Relaxed structures from a DFT study of the step N-H* + RuCp2 → N-Ru(C5H5)* + CpH on β-Si3N4(0001) with 6.0 NH2 and 6.0 NH per nm²

They can include metastable forms, forms that only their symmetry keeps from distorting, and reference structures, such as a clean host or a free molecule. Many lattices were held, and may come from another functional. Learned potentials proposed many of the starting structures, and made any amorphous part.

A slab (5 C, 49 H, 69 N, 1 Ru and 45 Si atoms), relaxed in r2SCAN+rVV10 with the first 60 atoms held:
169
Lattice="13.1581 0 0 -6.5791 11.3953 0 0 0 22" pbc="T T F"
H 10.907 0.976 4.75
H 6.859 1.361 4.75
H 1.971 1.461 4.75
H 4.328 4.775 4.75
H 0.28 5.159 4.75
H 8.55 5.26 4.75
H -2.251 8.573 4.75
H 6.859 8.958 4.75
H 1.971 9.058 4.75
H 4.546 1.866 5.11
H -0.657 2.727 5.11
H 9.268 3.005 5.109
H -2.033 5.664 5.11
H 5.922 6.525 5.11
H 2.69 6.803 5.109
H 4.546 9.463 5.11
H -0.657 10.323 5.11
H -3.89 10.602 5.109
N 8.772 0 5.947
Si 10.487 0.212 5.947
Si 7.731 1.378 5.947
Si 1.52 2.207 5.947
N -0.203 2.392 5.947
N 4.609 2.426 5.947
N 8.752 2.779 5.947
N 2.193 3.798 5.947
Si 3.908 4.011 5.947
Si 1.152 5.177 5.947
Si 8.099 6.006 5.947
N -1.97 6.225 5.947
N 6.376 6.19 5.947
N 2.173 6.577 5.947
N -4.386 7.597 5.947
Si -2.672 7.809 5.947
Si 7.731 8.975 5.947
Si 1.52 9.804 5.947
N -0.203 9.989 5.947
N 4.609 10.023 5.947
N -4.406 10.375 5.947
N 4.386 0 7.399
N 10.985 1.02 7.399
N 1.97 1.372 7.399
N 6.782 1.406 7.399
Si 5.059 1.591 7.399
Si -1.152 2.42 7.399
Si 9.251 3.586 7.399
N -2.193 3.798 7.399
N 4.406 4.818 7.399
N 0.203 5.205 7.399
N 8.549 5.171 7.399
Si -1.52 5.39 7.399
Si 5.427 6.218 7.399
Si 2.672 7.384 7.399
N 4.386 7.597 7.399
N -2.173 8.617 7.399
N 1.97 8.969 7.399
N 6.782 9.003 7.399
Si 5.059 9.188 7.399
Si -1.152 10.017 7.399
Si -3.908 11.183 7.399
N -0.221 2.387 8.843
N 4.628 2.415 8.846
N 8.758 2.793 8.844
N -1.963 6.211 8.843
N 6.36 6.192 8.844
N 2.182 6.591 8.844
Si 1.504 9.806 8.848
N -0.219 9.99 8.84
N 4.619 10.012 8.844
N -4.399 10.39 8.844
N 8.772 0.001 8.903
Si 10.494 0.2 8.853
Si 7.737 1.393 8.857
Si 1.505 2.208 8.851
N 2.194 3.798 8.881
Si 3.916 3.999 8.853
Si 1.16 5.19 8.852
Si 8.084 6.004 8.853
N 8.771 7.595 8.882
Si -2.667 7.796 8.85
Si 7.738 8.987 8.852
N 10.979 1.003 10.309
N 1.954 1.378 10.303
N 6.805 1.407 10.319
Si 5.08 1.586 10.309
Si -1.166 2.411 10.304
Si 9.245 3.598 10.308
N 4.411 4.808 10.303
N 0.216 5.225 10.304
N 8.528 5.17 10.308
Si -1.504 5.387 10.305
Si 5.418 6.211 10.306
Si 2.67 7.403 10.304
N -2.171 8.601 10.302
N 1.958 8.979 10.294
N 6.796 9.019 10.307
Si 5.077 9.187 10.305
Si -1.17 10.007 10.295
Si -3.913 11.201 10.305
N 4.385 0.003 10.393
N -2.195 3.8 10.395
N 4.389 7.602 10.398
N -0.144 2.446 11.668
N 4.55 2.461 11.675
N 8.768 2.702 11.685
N 6.424 6.225 11.686
N -2.018 6.253 11.685
N 2.174 6.535 11.687
N -0.158 10.02 11.663
N 4.558 10.056 11.683
N -4.402 10.324 11.688
Si 10.496 0.24 11.79
Si 7.709 1.367 11.805
Si 1.546 2.221 11.761
Si 3.897 4.036 11.766
Si 1.145 5.173 11.769
Si 8.118 6.009 11.77
Si -2.678 7.827 11.768
Si 7.725 8.963 11.77
Si 1.522 9.762 11.773
N 2.195 3.811 11.932
N -4.384 7.599 11.936
N 2.194 11.373 12.099
H -0.483 3.127 12.349
H 4.146 1.829 12.367
H 9.531 2.659 12.363
H -2.434 5.62 12.369
H 2.92 6.502 12.381
H 6.084 6.904 12.368
H 4.183 9.425 12.389
H -3.642 10.278 12.368
H -0.505 10.666 12.372
N 10.983 1.2 13.129
N 6.669 1.338 13.164
N 2.097 1.384 13.169
H 11.97 1.401 13.208
N 4.345 4.933 13.173
N 0.141 5.099 13.173
N 8.679 5.166 13.169
N -2.231 8.73 13.172
N 6.721 8.895 13.176
N 2.007 9.031 13.232
H 1.79 0.429 13.292
H 6.01 2.091 13.295
H 8.374 4.21 13.292
H 5.327 5.137 13.303
H -0.523 5.85 13.307
H -1.249 8.921 13.322
H 6.064 9.648 13.327
H 1.807 8.064 13.447
H 10.575 0.882 14.002
H 7.098 1.008 14.021
H 2.024 1.913 14.028
H 3.914 4.613 14.029
H 0.638 4.889 14.029
H 8.619 5.689 14.032
H -2.679 8.423 14.025
H 7.212 8.659 14.029
Ru 2.227 10.523 14.448
H 9.13 1.78 15.787
C 9.021 0.721 15.979
H 4.556 11.382 15.986
C 7.788 0.015 16.11
H 6.798 0.452 16.095
C 3.498 11.165 16.059
C 2.924 9.863 16.311
C 1.505 10.016 16.347
H 3.476 8.944 16.453
H 0.778 9.236 16.525

A slab (5 C, 49 H, 69 N, 1 Ru and 45 Si atoms), relaxed in rev-vdW-DF2 with the first 60 atoms held:
169
Lattice="13.1581 0 0 -6.5791 11.3953 0 0 0 22" pbc="T T F"
H 10.907 0.976 4.75
H 6.859 1.361 4.75
H 1.971 1.461 4.75
H 4.328 4.775 4.75
H 0.28 5.159 4.75
H 8.55 5.26 4.75
H -2.251 8.573 4.75
H 6.859 8.958 4.75
H 1.971 9.058 4.75
H 4.546 1.866 5.11
H -0.657 2.727 5.11
H 9.268 3.005 5.109
H -2.033 5.664 5.11
H 5.922 6.525 5.11
H 2.69 6.803 5.109
H 4.546 9.463 5.11
H -0.657 10.323 5.11
H -3.89 10.602 5.109
N 8.772 0 5.947
Si 10.487 0.212 5.947
Si 7.731 1.378 5.947
Si 1.52 2.207 5.947
N -0.203 2.392 5.947
N 4.609 2.426 5.947
N 8.752 2.779 5.947
N 2.193 3.798 5.947
Si 3.908 4.011 5.947
Si 1.152 5.177 5.947
Si 8.099 6.006 5.947
N -1.97 6.225 5.947
N 6.376 6.19 5.947
N 2.173 6.577 5.947
N -4.386 7.597 5.947
Si -2.672 7.809 5.947
Si 7.731 8.975 5.947
Si 1.52 9.804 5.947
N -0.203 9.989 5.947
N 4.609 10.023 5.947
N -4.406 10.375 5.947
N 4.386 0 7.399
N 10.985 1.02 7.399
N 1.97 1.372 7.399
N 6.782 1.406 7.399
Si 5.059 1.591 7.399
Si -1.152 2.42 7.399
Si 9.251 3.586 7.399
N -2.193 3.798 7.399
N 4.406 4.818 7.399
N 0.203 5.205 7.399
N 8.549 5.171 7.399
Si -1.52 5.39 7.399
Si 5.427 6.218 7.399
Si 2.672 7.384 7.399
N 4.386 7.597 7.399
N -2.173 8.617 7.399
N 1.97 8.969 7.399
N 6.782 9.003 7.399
Si 5.059 9.188 7.399
Si -1.152 10.017 7.399
Si -3.908 11.183 7.399
N 8.772 0.002 8.923
Si 10.496 0.207 8.87
Si 7.73 1.392 8.874
Si 1.509 2.203 8.867
N -0.221 2.388 8.856
N 4.628 2.415 8.859
N 8.759 2.792 8.857
N 2.194 3.798 8.899
Si 3.919 4.005 8.869
Si 1.153 5.189 8.868
Si 8.089 5.999 8.869
N -1.965 6.211 8.856
N 6.361 6.194 8.856
N 2.184 6.591 8.857
N 8.771 7.595 8.9
Si -2.664 7.803 8.866
Si 7.732 8.986 8.868
Si 1.508 9.802 8.863
N -0.219 9.991 8.852
N 4.618 10.012 8.856
N -4.398 10.388 8.857
N 10.982 1.002 10.339
N 1.95 1.375 10.332
N 6.806 1.41 10.35
Si 5.075 1.593 10.336
Si -1.158 2.413 10.33
Si 9.242 3.588 10.335
N 4.416 4.808 10.331
N 0.215 5.231 10.334
N 8.523 5.167 10.338
Si -1.511 5.393 10.331
Si 5.427 6.214 10.331
Si 2.669 7.395 10.33
N -2.166 8.599 10.331
N 1.956 8.977 10.322
N 6.796 9.025 10.337
Si 5.071 9.195 10.331
Si -1.161 10.01 10.32
Si -3.915 11.193 10.331
N 4.385 0.003 10.416
N 10.962 3.8 10.419
N 4.389 7.603 10.423
N -0.147 2.451 11.714
N 4.548 2.457 11.721
N 8.772 2.703 11.733
N -2.019 6.247 11.733
N 6.419 6.228 11.734
N 2.178 6.54 11.735
N -0.161 10.024 11.71
N 4.558 10.052 11.729
N -4.397 10.328 11.736
Si 10.501 0.248 11.837
Si 1.549 2.215 11.805
Si 3.903 4.044 11.81
Si 1.137 5.177 11.814
Si 8.121 6.002 11.814
Si -2.672 7.833 11.813
Si 7.718 8.965 11.815
Si 1.525 9.755 11.816
Si 7.699 1.368 11.853
N 2.195 3.814 11.981
N -4.384 7.6 11.985
N 2.194 11.372 12.165
H 4.123 1.816 12.408
H 9.557 2.643 12.404
H -0.482 3.157 12.388
H -2.461 5.605 12.409
H 2.947 6.487 12.42
H 6.084 6.933 12.408
H 4.164 9.411 12.432
H -3.617 10.263 12.408
H -0.505 10.701 12.408
N 10.981 1.228 13.179
N 6.646 1.322 13.215
N 2.115 1.377 13.222
N 4.343 4.956 13.226
N 0.125 5.089 13.227
N 8.698 5.157 13.222
N -2.232 8.752 13.225
N 6.704 8.883 13.229
H 1.815 0.409 13.344
H 11.976 1.437 13.259
H 8.401 4.188 13.344
N 2.02 9.023 13.287
H 5.978 2.077 13.357
H 5.331 5.17 13.358
H -0.555 5.838 13.361
H -1.243 8.956 13.374
H 6.035 9.639 13.383
H 1.832 8.043 13.502
H 10.569 0.892 14.056
H 7.082 0.971 14.073
H 2.033 1.912 14.087
H 3.909 4.623 14.088
H 0.632 4.882 14.089
H 8.629 5.687 14.092
H -2.681 8.433 14.085
H 7.205 8.648 14.087
Ru 2.233 10.52 14.496
H 9.136 1.79 15.86
C 9.029 0.721 16.042
H 4.578 11.384 16.047
C 3.513 11.163 16.115
C 7.793 0.009 16.173
H 6.795 0.449 16.17
C 2.939 9.853 16.363
C 1.514 10.004 16.403
H 3.497 8.928 16.507
H 0.783 9.216 16.586

A slab (5 C, 49 H, 69 N, 1 Ru and 45 Si atoms), relaxed in PBEsol with the first 60 atoms held:
169
Lattice="13.1581 0 0 -6.5791 11.3953 0 0 0 22" pbc="T T F"
H 10.907 0.976 4.75
H 6.859 1.361 4.75
H 1.971 1.461 4.75
H 4.328 4.775 4.75
H 0.28 5.159 4.75
H 8.55 5.26 4.75
H -2.251 8.573 4.75
H 6.859 8.958 4.75
H 1.971 9.058 4.75
H 4.546 1.866 5.11
H -0.657 2.727 5.11
H 9.268 3.005 5.109
H -2.033 5.664 5.11
H 5.922 6.525 5.11
H 2.69 6.803 5.109
H 4.546 9.463 5.11
H -0.657 10.323 5.11
H -3.89 10.602 5.109
N 8.772 0 5.947
Si 10.487 0.212 5.947
Si 7.731 1.378 5.947
Si 1.52 2.207 5.947
N -0.203 2.392 5.947
N 4.609 2.426 5.947
N 8.752 2.779 5.947
N 2.193 3.798 5.947
Si 3.908 4.011 5.947
Si 1.152 5.177 5.947
Si 8.099 6.006 5.947
N -1.97 6.225 5.947
N 6.376 6.19 5.947
N 2.173 6.577 5.947
N -4.386 7.597 5.947
Si -2.672 7.809 5.947
Si 7.731 8.975 5.947
Si 1.52 9.804 5.947
N -0.203 9.989 5.947
N 4.609 10.023 5.947
N -4.406 10.375 5.947
N 4.386 0 7.399
N 10.985 1.02 7.399
N 1.97 1.372 7.399
N 6.782 1.406 7.399
Si 5.059 1.591 7.399
Si -1.152 2.42 7.399
Si 9.251 3.586 7.399
N -2.193 3.798 7.399
N 4.406 4.818 7.399
N 0.203 5.205 7.399
N 8.549 5.171 7.399
Si -1.52 5.39 7.399
Si 5.427 6.218 7.399
Si 2.672 7.384 7.399
N 4.386 7.597 7.399
N -2.173 8.617 7.399
N 1.97 8.969 7.399
N 6.782 9.003 7.399
Si 5.059 9.188 7.399
Si -1.152 10.017 7.399
Si -3.908 11.183 7.399
N -1.969 6.211 8.85
N -0.216 9.994 8.845
N 4.614 10.013 8.849
N 8.772 0.002 8.925
Si 10.495 0.208 8.863
Si 7.73 1.391 8.867
Si 1.51 2.204 8.861
N -0.219 2.391 8.851
N 4.625 2.416 8.854
N 8.76 2.788 8.851
N 2.194 3.798 8.898
Si 3.918 4.005 8.863
Si 1.153 5.188 8.862
Si 8.089 5.999 8.863
N 6.363 6.197 8.85
N 2.184 6.587 8.852
N 8.771 7.595 8.899
Si -2.666 7.802 8.859
Si 7.732 8.985 8.861
Si 1.509 9.802 8.857
N -4.396 10.385 8.851
N 10.989 1.004 10.325
N 1.949 1.367 10.319
N 6.799 1.415 10.336
Si 5.069 1.594 10.329
Si -1.154 2.418 10.323
Si 9.244 3.582 10.326
N 4.424 4.811 10.318
N 0.208 5.237 10.32
N 8.521 5.158 10.323
Si -1.518 5.393 10.323
Si 5.43 6.22 10.323
Si 2.67 7.389 10.324
N -2.159 8.602 10.316
N 1.955 8.969 10.308
N 6.79 9.031 10.321
Si 5.065 9.194 10.319
Si -1.157 10.015 10.31
Si -3.911 11.187 10.322
N 4.385 0.003 10.409
N 10.962 3.799 10.412
N 4.388 7.603 10.415
N -0.144 2.464 11.708
N 4.534 2.453 11.715
N 8.781 2.69 11.723
N -2.038 6.242 11.723
N 6.424 6.247 11.725
N 2.185 6.535 11.73
N -0.156 10.037 11.697
N 4.543 10.049 11.715
N -4.384 10.314 11.726
Si 10.496 0.249 11.815
Si 7.699 1.362 11.83
Si 1.553 2.219 11.782
Si 3.898 4.046 11.788
Si 1.137 5.175 11.791
Si 8.124 6.005 11.79
Si -2.678 7.835 11.788
Si 7.718 8.961 11.789
Si 1.529 9.758 11.793
N 2.194 3.815 11.965
N -4.385 7.6 11.968
N 2.194 11.371 12.153
H -0.432 3.237 12.342
H 4.021 1.82 12.359
H 9.599 2.559 12.355
H -2.565 5.609 12.358
H 2.984 6.414 12.381
H 6.136 7.019 12.358
H 4.074 9.414 12.382
H -3.57 10.174 12.357
H -0.451 10.788 12.352
N 10.967 1.257 13.127
H 11.953 1.536 13.143
H 1.914 0.359 13.19
N 6.623 1.283 13.16
N 2.149 1.356 13.16
H 5.89 1.988 13.245
H 8.493 4.139 13.192
N 4.344 4.996 13.166
N 0.088 5.07 13.165
N 8.729 5.136 13.16
H 5.327 5.28 13.207
H -0.653 5.776 13.208
N -2.235 8.789 13.164
N 6.674 8.866 13.169
H -1.25 9.063 13.23
H 5.951 9.588 13.244
N 2.054 9.038 13.254
H 1.905 8.047 13.461
H 7.043 0.95 14.036
H 10.6 0.915 14.023
H 2.016 1.82 14.059
H 3.997 4.649 14.061
H 0.559 4.939 14.061
H 8.609 5.598 14.061
H -2.604 8.456 14.055
H 7.149 8.701 14.057
Ru 2.238 10.551 14.432
H 9.149 1.83 15.739
H 11.165 0.023 15.941
C 9.039 0.762 15.935
C 3.517 11.201 16.015
C 7.804 0.056 16.078
H 6.806 0.501 16.076
C 2.942 9.899 16.285
C 1.521 10.056 16.328
H 3.498 8.972 16.439
H 0.787 9.271 16.519

A slab (5 C, 49 H, 69 N, 1 Ru and 45 Si atoms), relaxed in HSE06-D3(BJ) with the first 60 atoms held:
169
Lattice="13.1581 0 0 -6.5791 11.3953 0 0 0 22" pbc="T T F"
H 10.907 0.976 4.75
H 6.859 1.361 4.75
H 1.971 1.461 4.75
H 4.328 4.775 4.75
H 0.28 5.159 4.75
H 8.55 5.26 4.75
H -2.251 8.573 4.75
H 6.859 8.958 4.75
H 1.971 9.058 4.75
H 4.546 1.866 5.11
H -0.657 2.727 5.11
H 9.268 3.005 5.109
H -2.033 5.664 5.11
H 5.922 6.525 5.11
H 2.69 6.803 5.109
H 4.546 9.463 5.11
H -0.657 10.323 5.11
H -3.89 10.602 5.109
N 8.772 0 5.947
Si 10.487 0.212 5.947
Si 7.731 1.378 5.947
Si 1.52 2.207 5.947
N -0.203 2.392 5.947
N 4.609 2.426 5.947
N 8.752 2.779 5.947
N 2.193 3.798 5.947
Si 3.908 4.011 5.947
Si 1.152 5.177 5.947
Si 8.099 6.006 5.947
N -1.97 6.225 5.947
N 6.376 6.19 5.947
N 2.173 6.577 5.947
N -4.386 7.597 5.947
Si -2.672 7.809 5.947
Si 7.731 8.975 5.947
Si 1.52 9.804 5.947
N -0.203 9.989 5.947
N 4.609 10.023 5.947
N -4.406 10.375 5.947
N 4.386 0 7.399
N 10.985 1.02 7.399
N 1.97 1.372 7.399
N 6.782 1.406 7.399
Si 5.059 1.591 7.399
Si -1.152 2.42 7.399
Si 9.251 3.586 7.399
N -2.193 3.798 7.399
N 4.406 4.818 7.399
N 0.203 5.205 7.399
N 8.549 5.171 7.399
Si -1.52 5.39 7.399
Si 5.427 6.218 7.399
Si 2.672 7.384 7.399
N 4.386 7.597 7.399
N -2.173 8.617 7.399
N 1.97 8.969 7.399
N 6.782 9.003 7.399
Si 5.059 9.188 7.399
Si -1.152 10.017 7.399
Si -3.908 11.183 7.399
Si 10.492 0.2 8.844
Si 7.738 1.391 8.848
Si 1.506 2.21 8.841
N -0.218 2.388 8.834
N 4.626 2.418 8.837
N 8.757 2.789 8.835
Si 3.914 3.998 8.843
Si 1.162 5.188 8.842
Si 8.085 6.006 8.843
N -1.966 6.214 8.834
N 6.364 6.193 8.835
N 2.182 6.588 8.835
Si -2.669 7.796 8.841
Si 7.74 8.985 8.842
Si 1.505 9.809 8.838
N -0.215 9.991 8.83
N 4.616 10.015 8.834
N -4.4 10.386 8.835
N 8.772 0.002 8.898
N 2.194 3.798 8.873
N 8.771 7.595 8.874
N 10.984 1.006 10.288
N 1.953 1.372 10.283
N 6.801 1.409 10.299
Si 5.078 1.585 10.291
Si -1.166 2.415 10.285
Si 9.248 3.595 10.29
N 4.416 4.811 10.283
N 0.211 5.228 10.284
N 8.527 5.165 10.288
Si -1.507 5.386 10.287
Si 5.418 6.215 10.288
Si 2.673 7.402 10.286
N -2.166 8.603 10.281
N 1.959 8.974 10.272
N 6.792 9.023 10.287
Si 5.074 9.187 10.286
Si -1.169 10.011 10.275
Si -3.91 11.199 10.287
N 4.385 0.003 10.373
N 10.963 3.8 10.375
N 4.389 7.603 10.379
N -0.141 2.458 11.645
N -0.154 10.03 11.637
Si 1.546 2.225 11.729
N 4.539 2.457 11.652
N 8.776 2.693 11.661
Si 3.894 4.035 11.735
Si 1.148 5.172 11.737
Si 8.118 6.012 11.738
N -2.028 6.249 11.662
N 6.426 6.235 11.664
N 2.181 6.528 11.662
Si -2.681 7.825 11.736
Si 7.728 8.96 11.739
Si 1.523 9.764 11.74
N 4.549 10.053 11.659
N -4.394 10.316 11.665
Si 10.493 0.239 11.758
Si 7.712 1.363 11.774
N 2.195 3.812 11.894
N -4.384 7.599 11.898
N 2.195 11.372 12.069
H 4.107 1.831 12.328
H 9.549 2.624 12.324
H -0.461 3.163 12.308
H -2.472 5.622 12.332
H 2.932 6.477 12.347
H 6.104 6.934 12.331
H 4.14 9.426 12.346
H -3.625 10.244 12.33
H -0.485 10.697 12.332
N 10.986 1.205 13.083
N 6.665 1.337 13.12
N 2.098 1.384 13.128
H 11.965 1.446 13.12
N 4.344 4.934 13.134
N 0.141 5.099 13.134
N 8.68 5.165 13.129
N -2.232 8.73 13.132
N 6.72 8.892 13.136
H 1.822 0.417 13.218
H 5.979 2.067 13.214
H 8.406 4.198 13.218
H 5.32 5.169 13.234
H -0.548 5.829 13.235
N 2.019 9.033 13.187
H -1.254 8.95 13.251
H 6.035 9.623 13.253
H 1.834 8.063 13.392
H 10.618 0.888 13.968
H 7.08 1.033 13.989
H 2 1.887 13.997
H 3.944 4.604 13.999
H 0.629 4.921 13.998
H 8.595 5.664 14.002
H -2.648 8.412 13.995
H 7.202 8.69 13.998
Ru 2.234 10.522 14.389
H 9.136 1.773 15.712
C 9.03 0.716 15.909
H 4.563 11.383 15.916
H 6.815 0.445 16.038
C 3.506 11.166 15.991
C 7.805 0.011 16.05
C 2.938 9.87 16.25
C 1.525 10.02 16.291
H 3.491 8.954 16.392
H 0.801 9.239 16.472
